DFT results

When ordered Hf2.5Ti0.5Zn2 (space group No. 123) is calculated with r²SCAN, the average partial charge on hafnium by Bader partitioning is 0.78 e, the average partial charge on titanium by Bader partitioning is 0.45 e and the average partial charge on zinc by Bader partitioning is -1.09 e.
We ran r²SCAN on Sc4MgO (space group C2/c) and found that its average partial charge on scandium by Bader partitioning is 0.55 e, its average partial charge on magnesium by Bader partitioning is -0.63 e and its average partial charge on oxygen by Bader partitioning is -1.58 e.
When Tl2KBrF2 (space group No. 11) is calculated with r2SCAN+rVV10, the average partial charge on potassium by Bader partitioning is 0.87 e, the average partial charge on thallium by Bader partitioning is 0.73 e, the average partial charge on bromine by Bader partitioning is -0.72 e and the average partial charge on fluorine by Bader partitioning is -0.80 e.
We ran r2SCAN+rVV10 on Al2MgBr8 (space group No. 15) and found that its average partial charge on magnesium by Bader partitioning is 1.71 e, its average partial charge on aluminum by Bader partitioning is 2.36 e and its average partial charge on bromine by Bader partitioning is -0.80 e.
When PaScK2Te4 (space group No. 10) is calculated with r2SCAN+rVV10, the average partial charge on potassium by Bader partitioning is 0.78 e, the average partial charge on scandium by Bader partitioning is 1.67 e, the average partial charge on protactinium by Bader partitioning is 1.78 e and the average partial charge on tellurium by Bader partitioning is -1.25 e.
When TlNiS2O8 (space group No. 12) is calculated with r2SCAN+U, the average partial charge on thallium by Bader partitioning is 0.92 e, the average partial charge on nickel by Bader partitioning is 1.57 e, the average partial charge on sulfur by Bader partitioning is 4.09 e and the average partial charge on oxygen by Bader partitioning is -1.33 e.
We ran r2SCAN+U on LuPuO4 (space group P4/mmm) and found that its average partial charge on lutetium by Bader partitioning is 2.25 e, its average partial charge on plutonium by Bader partitioning is 2.64 e and its average partial charge on oxygen by Bader partitioning is -1.22 e.
When Ga2MgGe2 (space group No. 164) is calculated with r²SCAN, the average partial charge on magnesium by Bader partitioning is 1.58 e, the average partial charge on gallium by Bader partitioning is 0.32 e and the average partial charge on germanium by Bader partitioning is -1.11 e.
When IrRuCa2Si2 (space group No. 115) is calculated with r²SCAN, the average partial charge on calcium by Bader partitioning is 1.35 e, the average partial charge on ruthenium by Bader partitioning is -0.92 e, the average partial charge on iridium by Bader partitioning is -1.76 e and the average partial charge on silicon by Bader partitioning is -0.01 e.
We ran r²SCAN on BeLuKS3 (space group No. 63) and found that its average partial charge on potassium by Bader partitioning is 0.84 e, its average partial charge on lutetium by Bader partitioning is 1.99 e, its average partial charge on beryllium by Bader partitioning is 1.67 e and its average partial charge on sulfur by Bader partitioning is -1.50 e.
We ran r2SCAN+U on MoSrKF6 (space group No. 163) and found that its average partial charge on potassium by Bader partitioning is 0.91 e, its average partial charge on strontium by Bader partitioning is 1.74 e, its average partial charge on molybdenum by Bader partitioning is 2.15 e and its average partial charge on fluorine by Bader partitioning is -0.80 e.
When Zn2AcCa (space group No. 225) is calculated with r²SCAN, the average partial charge on calcium by Bader partitioning is 1.30 e, the average partial charge on actinium by Bader partitioning is 1.26 e and the average partial charge on zinc by Bader partitioning is -1.28 e.
We ran r²SCAN on BiZnSr2N (space group No. 123) and found that its average partial charge on strontium by Bader partitioning is 1.38 e, its average partial charge on zinc by Bader partitioning is 0.54 e, its average partial charge on bismuth by Bader partitioning is -1.64 e and its average partial charge on nitrogen by Bader partitioning is -1.67 e.
When CrInBr3 (space group No. 14) is calculated with r2SCAN+U+rVV10, the average partial charge on indium by Bader partitioning is 0.75 e, the average partial charge on chromium by Bader partitioning is 1.27 e and the average partial charge on bromine by Bader partitioning is -0.67 e.
We ran r2SCAN+rVV10 on EuCs2Br2Cl2 (space group No. 139) and found that its average partial charge on cesium by Bader partitioning is 0.87 e, its average partial charge on europium by Bader partitioning is 1.54 e, its average partial charge on bromine by Bader partitioning is -0.82 e and its average partial charge on chlorine by Bader partitioning is -0.82 e.
We ran r²SCAN on Cu2BiS3 (space group No. 43) and found that its average partial charge on bismuth by Bader partitioning is 1.24 e, its average partial charge on copper by Bader partitioning is 0.59 e and its average partial charge on sulfur by Bader partitioning is -0.81 e.
We ran r²SCAN on AlZn2Sc2 (space group No. 127) and found that its average partial charge on scandium by Bader partitioning is 1.48 e, its average partial charge on zinc by Bader partitioning is -1.50 e and its average partial charge on aluminum by Bader partitioning is 0.04 e.
We ran r2SCAN+rVV10 on CuK2Br5 (space group No. 107) and found that its average partial charge on potassium by Bader partitioning is 0.86 e, its average partial charge on copper by Bader partitioning is 0.77 e and its average partial charge on bromine by Bader partitioning is -0.50 e.
We ran r2SCAN+U on TaMn2Ba3O9 (space group No. 12) and found that its average partial charge on barium by Bader partitioning is 1.58 e, its average partial charge on manganese by Bader partitioning is 1.91 e, its average partial charge on tantalum by Bader partitioning is 2.94 e and its average partial charge on oxygen by Bader partitioning is -1.28 e.
We ran r²SCAN on Al2Ga2Mg (space group No. 139) and found that its average partial charge on magnesium by Bader partitioning is 1.50 e, its average partial charge on gallium by Bader partitioning is -2.04 e and its average partial charge on aluminum by Bader partitioning is 1.28 e.
We ran r²SCAN on Ca3Ba2Si4 (space group No. 12) and found that its average partial charge on barium by Bader partitioning is 1.15 e, its average partial charge on calcium by Bader partitioning is 1.28 e and its average partial charge on silicon by Bader partitioning is -1.53 e.
We ran r²SCAN on Pd2Co (space group No. 12) and found that its average partial charge on cobalt by Bader partitioning is 0.41 e and its average partial charge on palladium by Bader partitioning is -0.21 e.
We ran r²SCAN on zinc-blende CuCl and found that its average partial charge on copper by Bader partitioning is 0.65 e and its average partial charge on chlorine by Bader partitioning is -0.65 e.
When Ga4V2Sc (space group No. 139) is calculated with r²SCAN, the average partial charge on scandium by Bader partitioning is 1.50 e, the average partial charge on vanadium by Bader partitioning is 0.68 e and the average partial charge on gallium by Bader partitioning is -0.72 e.
When LaCu2GaAl (space group P4/nmm) is calculated with r²SCAN, the average partial charge on lanthanum by Bader partitioning is 1.51 e, the average partial charge on copper by Bader partitioning is -1.14 e, the average partial charge on gallium by Bader partitioning is -0.19 e and the average partial charge on aluminum by Bader partitioning is 0.95 e.
When MoRhPt4 (space group C2/m) is calculated with r²SCAN, the average partial charge on molybdenum by Bader partitioning is 1.24 e, the average partial charge on rhodium by Bader partitioning is 0.10 e and the average partial charge on platinum by Bader partitioning is -0.33 e.
When EuSr3Cl8 (space group No. 139) is calculated with r2SCAN+rVV10, the average partial charge on strontium by Bader partitioning is 1.65 e, the average partial charge on europium by Bader partitioning is 1.61 e and the average partial charge on chlorine by Bader partitioning is -0.82 e.
We ran r²SCAN on CaRhCu4 (space group F-43m) and found that its average partial charge on calcium by Bader partitioning is 1.32 e, its average partial charge on rhodium by Bader partitioning is -0.66 e and its average partial charge on copper by Bader partitioning is -0.17 e.
When CdBiTlCl6 (space group No. 163) is calculated with r2SCAN+rVV10, the average partial charge on thallium by Bader partitioning is 0.79 e, the average partial charge on bismuth by Bader partitioning is 1.76 e, the average partial charge on cadmium by Bader partitioning is 1.23 e and the average partial charge on chlorine by Bader partitioning is -0.63 e.
When C15H14N2O4 (space group No. 15) is calculated with r2SCAN+rVV10, the average partial charge on carbon by Bader partitioning is 0.42 e, the average partial charge on hydrogen by Bader partitioning is 0.08 e, the average partial charge on oxygen by Bader partitioning is -1.19 e and the average partial charge on nitrogen by Bader partitioning is -1.30 e.
We ran r2SCAN+U+rVV10 on CoMg3Cl8 (space group No. 166) and found that its average partial charge on magnesium by Bader partitioning is 1.74 e, its average partial charge on cobalt by Bader partitioning is 1.27 e and its average partial charge on chlorine by Bader partitioning is -0.81 e.
When AlGaAg2Ca (space group No. 44) is calculated with r²SCAN, the average partial charge on calcium by Bader partitioning is 1.43 e, the average partial charge on silver by Bader partitioning is -0.78 e, the average partial charge on gallium by Bader partitioning is -0.79 e and the average partial charge on aluminum by Bader partitioning is 0.92 e.